DFT results

RPBE//rev-vdW-DF2 gives the reaction Rh(acac)(cod)* → Rh(acac)* + cod* on Rh(111) precovered with 10.2 H per nm² (1.57 nm² cell, acac: acetylacetonate, cod: 1,5-cyclooctadiene) (remark: only an estimate, as no saddle converged) an E<sub>a</sub>,app (from the gas-phase reactant) of 2.28 eV. rev-vdW-DF2 predicts that the reaction Ir(Me-amd)(CO)2* → Ir(Me-amd)(CO)* + CO* on Ir(111) precovered with 23.0 B per nm² (1.61 nm² cell, Me-amd: N,N'-dimethylacetamidinate) (remark: this method missed its lab check on clean surfaces' barriers; the layer has a lower arrangement that the search missed; the surface itself rearranges; the search may have missed a lower arrangement of the layer; the path may rise further; only an estimate, as no saddle converged) has an E<sub>a</sub>,app (from the gas-phase reactant) of -3.36 eV. optB88-vdW//rev-vdW-DF2 gives the reaction MoO2(acac)2* → MoO2(acac)* + acac* on Mo(321) precovered with 9.0 NH per nm² (1.67 nm² cell, acac: acetylacetonate) (remark: the same calculation in rev-vdW-DF2 missed its lab check on clean surfaces' barriers; the barrier may be far too high, as the path may not begin at the reactant's lowest pose; the surface itself rearranges; the layer rearranges into a higher form than its reference, and a lower one may exist; the search may have missed a lower arrangement of the layer; any barrier to entering the layer is left out; only an estimate, as no saddle converged) an E<sub>a</sub>,app (from the gas-phase reactant) of -2.76 eV. RPBE//rev-vdW-DF2 predicts that the reaction Ru(Me-amd)2(CO)2* → Ru(CH3NC(CH3)NCH2)(Me-amd)(CO)2* + H* on Ru(0001) precovered with 3.8 NH per nm² (1.59 nm² cell, Me-amd: N,N'-dimethylacetamidinate) has an E<sub>a</sub>,app (from the gas-phase reactant) of 1.04 eV.